DFT results

According to HSE06 with spin–orbit coupling, conduction electrons in AgInO(SeO<sub>4</sub>) (C2/c, no. 15) has a S (900 K, doping 1e+18 cm⁻³) of -501 uV/K, a S (900 K, doping 1e+19 cm⁻³) of -306 uV/K and a S (900 K, doping 1e+20 cm⁻³) of -130 uV/K.
According to PBEsol with spin–orbit coupling, LaPtSn intermetallic (P-62m, no. 189) has an intrinsic resistivity at 300 K of 53.0 micro-ohm cm.
According to r2SCAN, MgCdS<sub>2</sub> (magnesium cadmium sulfide) (I4<sub>1</sub>/amd, no. 141) (T = 300 K) has a single-grain lattice thermal conductivity κ<sub>l</sub> (a axis, 100 nm grain) of 2.3 W/m·K, a lattice thermal conductivity along the b axis within a single 100 nm grain of 2.3 W/m·K and a c-axis lattice thermal conductivity of a single 100 nm grain of 1.6 W/m·K.
At the r2SCAN with spin–orbit coupling level, conduction electrons in TiGeTe<sub>4</sub> (Cmc2<sub>1</sub>, no. 36) (remark: The undoped crystal's own electrons and holes change the coefficient by 10 μV/K or more up to 10¹⁸ per cm³ at 300 K, up to 10¹⁹ at 600 K and up to 10²⁰ at 900 K, and the second set's often at heavier doping and lower temperature too. Those values, of which some even have their sign reversed, hang on the gap, and on giving electrons and holes the same relaxation time. r2SCAN usually makes a gap too narrow. HSE06 gives these bands a gap of 0.61 eV) shows a S (300 K, doping 1e+18 cm⁻³) of -485 uV/K, a S (300 K, doping 1e+19 cm⁻³) of -327 uV/K, a S (300 K, doping 1e+20 cm⁻³) of -153 uV/K and a S (300 K, doping 1e+21 cm⁻³) of -34 uV/K.
According to r2SCAN, the S 2p photoelectron line of YCuS<sub>2</sub> (yttrium copper sulfide) (Pnma, no. 62) (reference: 2H-TaS2, in space group 194) has a binding energy with respect to the top of the valence band of 161.31 eV, a BE shift of 0.50 eV, a core-level shift in the initial-state approximation of -0.17 eV and a core-level shift due to final-state effects of 0.67 eV.
According to r2SCAN+U, FeInTeO6 (P42nm) (remark: without LO-TO splitting) has an ω<sub>max</sub>(Γ) of 773 1/cm.
According to r2SCAN, Ba2La2ZnW2O12 (R-3) (at 300 K) has a Λ<sub>median</sub> of heat-carrying phonons of 25 nm, a median velocity of the phonons responsible for heat conduction of 2.5 km/s and a median phonon scattering time for heat-carrying modes of 8.7 ps.
At the r2SCAN+rVV10 level, zinc-blende magnesium selenide (F-43m, no. 216) shows an average vibrational frequency of the magnesium atoms of 251 1/cm and an average vibrational frequency of the selenium atoms of 136 1/cm.
According to r2SCAN+U and HSE06, Cs<sub>2</sub>CoSiO<sub>4</sub> (Cmc2<sub>1</sub>, no. 36) has a static relative permittivity of 7.9.
According to r2SCAN, BaSiN<sub>2</sub> (Cmce, no. 64) has an α<sub>e</sub> of 2.24, an electron-polaron binding energy E<sub>b</sub> of 119 meV, an electron polaron mass of 1.4 mₑ, a hole polaron coupling constant (Froehlich alpha) of 2.39, a binding energy E<sub>pol</sub> of a hole polaron of 125 meV and a polaron mass for holes of 1.5 mₑ.
At the r2SCAN level, AuGaCr<sub>4</sub>S<sub>8</sub> (gold gallium chromium sulfide) (F-43m, no. 216) (T = 300 K) shows a 50% thermal conductivity accumulation frequency at 100 nm grain size of 114 1/cm and a 90% thermal conductivity accumulation frequency at 100 nm grain size of 206 1/cm.
At the HSE06 with spin–orbit coupling level, electrons in CsCl-type LiAg (Pm-3m) shows a S (600 K, doping 1e+18 cm⁻³) of -5 uV/K, a S (600 K, doping 1e+19 cm⁻³) of -5 uV/K, a S (600 K, doping 1e+20 cm⁻³) of -5 uV/K and a S (600 K, doping 1e+21 cm⁻³) of -5 uV/K.